First-principles data

the gas-phase dissociative ionization e⁻ + n-C5H12 → CH3CH2CH2CH2CH2⁺ (rearranged) + H + 2 e⁻ (parent molecule: pentane) was studied in CCSD(T)//ωB97X-D3(BJ), where its 0 K thermochemical threshold energy equals 11.27 eV.
the gas-phase EI fragmentation pathway WHCl$_2$ + e⁻ → WCl$_2$ + H⁺ + 2e⁻ was studied in r²SCAN-D4//ωB97X-D3(BJ) (remark: not checked against measurements; a ground state's spin is unsure), where its 0 K thermochemical threshold energy equals 16.56 eV.
Within r²SCAN-D4//ωB97X-D3(BJ), the gas-phase dissociative ionization e⁻ + HfCl3(SMe) → HfCl3 + SMe⁺ + 2 e⁻ (remark: not checked against measurements) is found to have a 0 K thermochemical threshold energy of 12.89 eV.
e + PBr$_2$ → Br + PBr+ + 2e (dissociative ionization, gas phase) was studied in B2GP-PLYP-D3(BJ)//ωB97X-D3(BJ) (remark: not checked against measurements), where its 0 K thermochemical threshold energy equals 11.57 eV.
Within PBE0-D3(BJ)//ωB97X-D3(BJ), the gas-phase dissociative electron attachment e⁻ + TaCl4(OMe) → TaCl3(OMe) + Cl⁻ (remark: not checked against measurements) is found to have a 0 K thermochemical threshold energy of 0.39 eV.
the reaction W(CO)$_4$(PF$_3$)(g) + e⁻ → W(CO)$_4$⁺(g) + PF$_3$(g) + 2e⁻ was studied in B2GP-PLYP-D3(BJ)//ωB97X-D3(BJ) (remark: not checked against measurements), where its 0 K thermochemical threshold energy equals 10.24 eV.
Within CCSD(T)//ωB97X-D3(BJ), the gas-phase EI fragmentation pathway POF$_2$ + e⁻ → PF$_2$ + O⁺ + 2e⁻ (remark: not checked against measurements) is found to have a 0 K thermochemical threshold energy of 18.61 eV.
the electron-attachment-induced fragmentation of vapor-phase Si(O)H$_2$ into Si(O)H⁻ and neutral H was studied in B2GP-PLYP-D3(BJ)//ωB97X-D3(BJ) (remark: not checked against measurements), where its 0 K thermochemical threshold energy equals 1.54 eV.
Within r²SCAN-D4//ωB97X-D3(BJ), the gas-phase ion-pair formation e⁻ + ZrF(OH)2 → Zr(OH)2⁺ + F⁻ + e⁻ (remark: not checked against measurements) is found to have a 0 K thermochemical threshold energy of 9.76 eV.
ion-pair production in the gas phase (e + SnFI → SnF⁺ + I⁻ + e) was studied in r²SCAN-D4//ωB97X-D3(BJ) (remark: not checked against measurements), where its 0 K thermochemical threshold energy equals 7.19 eV.
gas-phase dissociative attachment (e + AlCl2(NC4H8) → NC4H8 + AlCl2⁻) (ligand: pyrrolidino) was studied in PBE0-D3(BJ)//ωB97X-D3(BJ) (remark: not checked against measurements), where its 0 K thermochemical threshold energy equals 1.50 eV.
Within CCSD(T)//ωB97X-D3(BJ), the POCl + Cl⁻ channel of DEA to gaseous POCl$_2$ (remark: not checked against measurements) is found to have a 0 K thermochemical threshold energy of -1.99 eV.